Formula	Case	Functional	Remark	Result
amorphous InGaZnO<sub>4</sub> with 6.9 OH groups/nm²	surface In atom (bonded to 4 O, and to 2 F of the adsorbate; 1.3 Å below the adsorbate-free surface's top heavy atom) beside reacted MoF6 (turned into F6MoO (with O from the slab, on In and Zn)), surface coverage 0.86 nm⁻²	PBEsol ΔSCF on r2SCAN+rVV10 geometries	its lab check passed, but had no case like this; one small patch, and a learned potential made the glass; the surface is metastable, as it has a lower form; its calibration, in a metal, may not carry over; other products may be lower	In 3d5/2 core ionization energy (relative to the vacuum level of the surface with no adsorbate, calibrated using one experimental peak) 449.66 eV
hydroxylated α-cristobalite SiO<sub>2</sub>(101) (single silanols, 4.9 OH/nm²)	O atom (in C2H6AlO3; bonded to O and C; accepting an H bond from O) of the adsorbed product of the step O-AlMe2* + O3 → O-AlMe(CH2-OOOH)* (earlier: AlMe3 monomer binds at O-H and loses Me as CH4), surface coverage 0.61 nm⁻²	r2SCAN on r2SCAN+rVV10 geometries	the product may have lower forms	ground-state Bader charge of O -0.56 e; Bader charge of O with the core hole (hole charge included) -0.31 e; number of electrons gained by the adsorbate on core-hole formation from Bader analysis, which overestimates the charge transfer 0.10